Li2ZrCl6 (R-3) by r²SCAN+rVV10 -> density 2.63 g/cm³, energy above competing phases -23 meV/atom, cohesive energy 4.07 eV/atom [lab value: Li2ZrCl6 (phase not stated): density 2.5 g/cm³ (298 K)]
As6Be4Ca3Zn2 (P-3m1) by r²SCAN -> electronic permittivity by r2SCAN 9.46